Formula, Space group, Method, ΔEf [eV/atom]
MgTl2SiTe4, I-42m, AM05, -0.36